rev-vdW-DF2 predicts that Nb2MoSe4Te2 (space group P3m1, no. 156) (-0.5% uniaxial strain along [1-100]) has a density of states within about 0.2 eV of the Fermi level of 0.829 states/eV per atom, an energy relative to the unstrained cell of 0.254 meV/atom and a uniaxial stress, positive in tension of -0.558 GPa.
r2SCAN gives FeIr4Mg3 (space group P4/mmm, no. 123) a density of 13.02 g/cm³, a mean distance to the nearest neighbour of 2.632 Å, a lattice constant a of 4.319 Å, a lattice constant c of 6.136 Å and a mean distance from the Mg site to its 8 nearest neighbours of 2.661 Å.
MN15-L gives Cu5Co7 (space group P3m1, no. 156) a magnetic moment of 1.05 μB per atom.
HSE06 predicts that Sr2TiOsO6 (space group Fm-3m, no. 225) has a lowest optical phonon at the zone centre (negative if imaginary) of 62.18 cm⁻¹.
PBEsol+DMFT gives CoAg (space group R-3m) (at 6 GPa) a largest lasting moment of a d shell in the paramagnet of 1.348 μB, a largest instantaneous moment of a d shell of 1.768 μB and a mass enhancement of the quasiparticles of 4.623.
In experiments on LaCu5 (P6/mmm), the formation enthalpy is -75.7 kJ/mol (298 K). PET-MAD-S 1.6 (machine-learned potential) predicts that LaCu5 (space group F-43m, no. 216) has a formation energy of -0.10 eV per atom.
HSE06 gives PdNiSn6 (space group P-1, no. 2) a calculated band gap of 0.00 eV.
PBEsol+DMFT predicts that IrCo3Ni2 (space group Amm2, no. 38) has a largest lasting moment of a d shell in the paramagnet of 1.193 μB, a largest instantaneous moment of a d shell of 1.738 μB and a mass enhancement of the quasiparticles of 2.394.
PET-OMat-S (machine-learned potential) gives Hf2ZnC (space group P63/mmc) a lowest optical phonon at the zone centre (negative if imaginary) of 35.61 cm⁻¹.
Measurements on CaC2 (α) find a formation enthalpy of -62.8 kJ/mol (298 K). PBEsol+D3 gives CaC2-III (space group C2/m) (remark: doubtful: it includes the strain energy of another functional's geometry) a formation energy of 0.07 eV per atom.
M08-HX gives GeSc4Se7 (space group P-3m1, no. 164) (+2.25% uniaxial strain along [11-20], other dimensions held) a calculated band gap of 3.70 eV.
GFN1-xTB (tight binding) predicts that TaW3S7Se (space group P3m1, no. 156) has a volume of 17.1 Å³ per atom.